Computed values

PBE0-D3(BJ)/SMD//B3LYP-D4 with 12 explicit outer waters run on formation of [Co(C2H3O2)(H2O)5]⁺ from [Co(H2O)6]²⁺ and C2H3O2⁻ with release of H2O in aqueous solution, ligand, in any protonation state: acetate (remark: the same calculation in ωB97M-V/SMD missed its lab check; the method's mean absolute error on like measurements is 2.2 log units) finished: log₁₀ K_bind (25 °C) = 2.9